Calculated properties

Crystal; System; Functional; Remark; Result
adsorbate-free Pd (111) facet; "C atom (in C2H6N; bonded to 3 H and N; one of 2 alike) of the adsorbed product of the step Ti(NMe2)4 → Ti(NMe2)3* + NMe2*, surface coverage 0.95 nm⁻²"; r²SCAN+rVV10; the product may have lower forms; "bond length C-H 1.10 Å; bond length C-N 1.46 Å; height above the adsorbate-free surface's top heavy atom 2.6 Å"
(-111)-oriented monoclinic ZrO2 after surface hydroxylation (4.5 × 10¹⁴ OH/cm² in bridging sites); C atom (bonded to 2 H, C and P) of intact adsorbed BuPO3H2, surface coverage 0.75 nm⁻²; r²SCAN+rVV10; at best metastable, as a reacted form is lower; "bond length C-H 1.09 Å; bond length C-C 1.53 Å; bond length C-P 1.78 Å; height above the adsorbate-free surface's top heavy atom 3.4 Å"
bare TiSi2 (001) substrate (C54 phase); C atom (bonded to H and 2 C, and to Si of the surface) of intact adsorbed RuCp2, surface coverage 0.64 nm⁻²; r²SCAN+rVV10; "the thin slab distorts; the surface is metastable, as it has a lower form; partly dissociated, with a bond stretched by over 18%; a bond of the surface opens"; "bond length C-H 1.11 Å; shortest bond length C-C 1.48 Å; longest bond length C-C 1.53 Å; bond length C-Si (to the surface) 1.97 Å; height above the adsorbate-free surface's top heavy atom 2.0 Å"
Si(111) with a full monolayer of CH3 in on-top sites; "surface C atom (bonded to 3 H, and to N of the adsorbate; 2.3 Å above the adsorbate-free surface's top heavy atom) beside reacted N2O (turned into CH3N2O (with CH3 from the slab, on Si)), surface coverage 0.87 nm⁻²"; r²SCAN+rVV10; other products may be lower; "bond length C-H 1.09 Å; bond length C-N (to the adsorbate) 1.46 Å"
bare m-HfO2(001) surface; "C atom (bonded to 2 H, C and Al; one of 2 alike) of intact adsorbed AlEt3, surface coverage 0.95 nm⁻²"; r²SCAN+rVV10; "the surface is metastable, as it has a lower form; at best metastable, as a reacted form is lower"; "bond length C-H 1.10 Å; bond length C-C 1.53 Å; bond length C-Al 1.97 Å; height above the adsorbate-free surface's top heavy atom 2.8 Å"
SiO2(101) (α-cristobalite, single SiOH: 4.9 nm⁻²); "C atom (in a molecule with no bond to the surface; bonded to 3 H and C; one of 3 alike) of intact adsorbed dicobalt hexacarbonyl tert-butylacetylene, surface coverage 0.61 nm⁻²"; r²SCAN+rVV10; -; "bond length C-H 1.09 Å; bond length C-C 1.54 Å; height above the adsorbate-free surface's top heavy atom 2.2 Å"
Ir(111) with a quarter monolayer of O adsorbed at fcc hollows in a (2×2) pattern; "C atom (bonded to 3 H and C; one of 2 alike) of intact adsorbed SiH3(NEt2), surface coverage 0.98 nm⁻²"; r²SCAN+rVV10; at best metastable, as a reacted form is lower; "bond length C-H 1.09 Å; bond length C-C 1.52 Å; height above the adsorbate-free surface's top heavy atom 2.4 Å"
hydroxylated α-Al2O3(0001), with 15.3 bridging OH per nm²; "C atom (in a molecule with no bond to the surface; bonded to 3 H and Si; one of 3 alike) of intact adsorbed SiMe3(OMe), coverage 0.73 per nm²"; r²SCAN+rVV10; -; "bond length C-H 1.09 Å; bond length C-Si 1.86 Å; height above the adsorbate-free surface's top heavy atom 3.1 Å"
In2O3(111) (bixbyite, clean surface); "C atom (in CHO2; bonded to H and 2 O) of reacted HCOOH (split into CHO2 (on In) and H (on O)), surface coverage 0.56 nm⁻²"; r²SCAN+rVV10; other products may be lower; "bond length C-H 1.10 Å; shortest bond length C-O 1.25 Å; longest bond length C-O 1.26 Å; height above the adsorbate-free surface's top heavy atom 1.4 Å"
clean RuAl(110) surface; C atom (bonded to H, C and 2 Co, and to Al of the surface) of intact adsorbed dicobalt hexacarbonyl tert-butylacetylene, surface coverage 1.00 nm⁻²; r²SCAN+rVV10; "partly dissociated, with a bond stretched by over 18%; at best metastable, as a reacted form is lower"; "bond length C-H 1.13 Å; bond length C-C 1.40 Å; shortest bond length C-Co 2.19 Å; longest bond length C-Co 2.22 Å; bond length C-Al (to the surface) 2.17 Å; height above the adsorbate-free surface's top heavy atom 1.9 Å"
adsorbate-free Mo (110) facet; C atom (bonded to 2 H, C and P) of intact adsorbed BuPO3H2, surface coverage 0.65 nm⁻²; r²SCAN+rVV10; -; "bond length C-H 1.09 Å; bond length C-C 1.54 Å; bond length C-P 1.77 Å; height above the adsorbate-free surface's top heavy atom 4.5 Å"
O(2×2)/Ru(0001) surface with hcp-site O at 1/4 ML coverage; "C atom (bonded to H and 2 C; one of 9 alike) of intact adsorbed Mo(C6H6)2, surface coverage 0.99 nm⁻²"; r²SCAN+rVV10; "partly dissociated, with a bond stretched by over 18%; at best metastable, as a reacted form is lower; a bond of the surface opens"; "bond length C-H 1.08 Å; shortest bond length C-C 1.37 Å; longest bond length C-C 1.42 Å; height above the adsorbate-free surface's top heavy atom 3.4 Å"
bare W(110); "C atom (bonded to H and 2 C, and to W of the surface; one of 2 alike) of intact adsorbed benzotriazole, coverage 0.88 per nm²"; r²SCAN+rVV10; -; "bond length C-H 1.08 Å; shortest bond length C-C 1.44 Å; longest bond length C-C 1.47 Å; bond length C-W (to the surface) 2.23 Å; height above the adsorbate-free surface's top heavy atom 2.2 Å"
clean Cu2O(111) surface; "C atom (bonded to H, 2 C and Ru; one of 6 alike) of intact adsorbed Ru(EtCp)2, surface coverage 0.81 nm⁻²"; r²SCAN+rVV10; "another termination may be more stable; the surface is metastable, as it has a lower form"; "bond length C-H 1.08 Å; shortest bond length C-C 1.42 Å; longest bond length C-C 1.43 Å; bond length C-Ru 2.20 Å; height above the adsorbate-free surface's top heavy atom 2.6 Å"
hexagonal La2O3(0001) hydroxylated to 10.0 OH groups/nm²; "C atom (in C8H20N2OTa; bonded to 3 H and C; one of 5 alike) of the adsorbed product of the step O-Ta(NtBu)(NEt2)2* + H2O → O-Ta(NtBu)(NEt2)(OH)* + HNEt2 (earlier: Ta(NtBu)(NEt2)3 binds at O-H and loses NEt2 as HNEt2), surface coverage 0.83 nm⁻²"; r²SCAN+rVV10; "one of several forms of this termination; the surface is metastable, as it has a lower form; the product may have lower forms"; "bond length C-H 1.09 Å; bond length C-C 1.54 Å; height above the adsorbate-free surface's top heavy atom 2.5 Å"
clean TiN(100) surface; "C atom (in C4H10Ga; bonded to 3 H and C; one of 2 alike) of the adsorbed product of the step GaEt3 → GaEt2* + Et*, surface coverage 0.86 nm⁻²"; r²SCAN+rVV10; the product may have lower forms; "bond length C-H 1.09 Å; bond length C-C 1.53 Å; height above the adsorbate-free surface's top heavy atom 4.4 Å"